Crystal & Case & Method & Remark & Result \\
\hline
α-cristobalite SiO2(101) with 4.9 single silanols per nm² & N atom (in C4H12N2Si; bonded to 2 C and Si) of the adsorbed product of the step O-SiH(NMe2)2* + H → O-Si(NMe2)2* + H2 (earlier: SiH(NMe2)3 binds at O-H and loses NMe2 as HNMe2), coverage 0.61 per nm² & PBEsol ΔSCF on r2SCAN+rVV10 geometries & its lab check passed, but had no case like this; the product may have lower forms & N 1s XPS binding energy referred to the vacuum level of the surface before adsorption and calibrated to a single measured peak 404.26 eV \\
aminated (001) surface of monoclinic HfO$_2$ with 3.8 bridging NH$_2$ and 3.8 bridging OH groups per nm² & surface N atom (bonded to H and 2 Hf, and to Hf of the adsorbate; 0.1 Å below the adsorbate-free surface's top heavy atom) beside the adsorbed product of the step N-H* + Hf(NMe2)4 → N-Hf(NMe2)3* + HNMe2, coverage 0.95 × 10¹⁴ cm⁻² & HSE06 ΔSCF on r2SCAN+rVV10 geometries & its lab check passed, but had no case like this; the surface is metastable, as it has a lower form; the product may have lower forms & N 1s XPS binding energy referred to the vacuum level of the surface before adsorption and calibrated to a single measured peak 400.78 eV \\
NH$_2$/NH-terminated a-Si$_3$N$_4$ (4.3 NH$_2$ nm⁻², 4.3 NH nm⁻²) & surface N atom (bonded to H and Si, and to Hf of the adsorbate; 0.9 Å below the adsorbate-free surface's top heavy atom) beside the adsorbed product of the step N-H* + HfCl4 → N-HfCl3* + HCl, coverage 0.86 × 10¹⁴ cm⁻² & HSE06 ΔSCF on r2SCAN+rVV10 geometries & its lab check passed, but had no case like this; one small patch, and a learned potential made the glass; the surface is metastable, as it has a lower form; the product may have lower forms & N 1s XPS binding energy referred to the vacuum level of the surface before adsorption and calibrated to a single measured peak 401.00 eV; N 1s core-level shift with respect to the substrate line -0.08 eV \\
bare Mo(110) & N atom (bonded to H and 2 Si, and to Mo of the surface) of intact adsorbed SiMe3(NHSiMe3), coverage 0.89 per nm² & r2SCAN ΔSCF on r2SCAN+rVV10 geometries & its lab check passed, but had no case like this & N 1s binding energy (referenced to the Fermi level, calibrated to one measured line) 398.49 eV \\
bare Ru(0001) & N atom (in H3N2; bonded to H and N, and to 2 Ru of the surface) of the adsorbed product of the step N2H4 → NHNH2* + H* (N2H4 dissociates at a bond to H), coverage 0.99 per nm² & r2SCAN ΔSCF on r2SCAN+rVV10 geometries & the product may have lower forms & N 1s binding energy (referenced to the Fermi level, calibrated to one measured line) 399.22 eV \\
clean Si(100)-p(2×2) surface with asymmetric dimers & N atom (bonded to H and 2 C, and to Si of the surface) of intact adsorbed HNEtMe, coverage 0.85 × 10¹⁴ cm⁻² & PBEsol ΔSCF on r2SCAN+rVV10 geometries & - & N 1s XPS binding energy referred to the vacuum level of the surface before adsorption and calibrated to a single measured peak 406.16 eV \\